r2SCAN predicts that the Ti-Fe-Ru compound TiFeRu2 (Fm-3m) has a formation energy of -0.38 eV per atom.
r2SCAN+rVV10 predicts that lanthanum tungsten oxide (LaWO5) (P-1) has a volume of 12.9 Å³ per atom.
r2SCAN gives C2Ti3 MXene(0001) (P6_3/mmc) a work function of 4.71 eV.
r2SCAN+U gives nickel tungsten oxide (Ni3WO6) (R3) a density of 7.33 g/cm³ and an energy above competing phases of 56 meV/atom.
r2SCAN predicts that AlHfMgO6Sc (R3) has a computed band gap of 5.47 eV.
HSE06 gives AlBa2ClO7Si2 (P4bm) a Young's modulus in HSE06 of 145 GPa, a shear modulus of 57.6 GPa, a bulk modulus in HSE06 of 102 GPa and a polycrystalline Poisson's ratio of 0.262.
r2SCAN gives gallium germanide (Ga5Ge3) (C2/m) a volume of 20.9 Å³ per atom.
a learned potential, on a structure that the potential relaxed and DFT didn't gives Ag12Se17Sn5Te5Zn6 (I-4m2) a volume by a learned potential, on a structure that it relaxed and DFT didn't of 27.20 Å³ per atom, a formation energy by a learned potential, on a structure that it relaxed and DFT didn't of -0.331 eV per atom and an energy above rivals by a learned potential, on a structure that it relaxed and DFT didn't of 98 meV per atom.